According to r2SCAN+rVV10//rev-vdW-DF2, the CH3C(O)NCH2/Ru(10-15) adsorption system (remark: the same calculation in rev-vdW-DF2 missed its lab check) has an adsorption energy (negative if bound) of -3.58 eV and a formation energy (against CH4(g), NH3(g), H2O(g) and H2(g)) of 2.00 eV.

At the rev-vdW-DF2//r2SCAN+rVV10 level, MoO2Cl2 adsorbate on a bare m-HfO2(-111) slab (coverage 0.76 per nm², intact) (remark: not checked against measurements) shows an adsorption energy (negative if bound) of -2.51 eV.

According to rev-vdW-DF2//r2SCAN+rVV10, acetylacetone (enol) adsorbed on Si(111), with one H on each top Si atom (coverage 0.87 per nm², intact) (remark: not checked against measurements; at best metastable, as a reacted form is lower in r2SCAN+rVV10) has an adsorption energy (negative if bound) of -0.36 eV.

At the RPBE-D3//r2SCAN+rVV10 level, HexSH adsorbed on hydroxylated α-Al2O3(0001), with 15.3 bridging OH per nm² (coverage 0.73 per nm², intact) (remark: not checked against measurements) shows an adsorption energy (negative if bound) of -0.87 eV.

At the HSE06-D3//r2SCAN+rVV10 level, EtCOOH adsorbed on amorphous SiO2 with 4.1 F per nm² (coverage 0.69 per nm², intact) (remark: not checked against measurements; one small patch, and a learned potential made the glass; the surface is metastable, as it has a lower form) shows an adsorption energy (negative if bound) of -0.66 eV.

According to HSE06-D3//r2SCAN+rVV10, hexafluoroacetylacetone (enol) adsorbed on amorphous Si3N4 with 4.3 NH2 and 4.3 NH per nm² (coverage 0.86 per nm², intact) (remark: not checked against measurements; one small patch, and a learned potential made the glass; the surface is metastable, as it has a lower form; at best metastable, as a reacted form is lower in r2SCAN+rVV10) has an adsorption energy (negative if bound) of -0.67 eV.

At the rev-vdW-DF2 level, adsorbed H2 on Mo(110) with preadsorbed C6H6 at 1.1 per nm² (1.75 nm² cell) (remark: this method missed its lab check on clean surfaces) shows an adsorption energy (negative if bound) of -0.40 eV.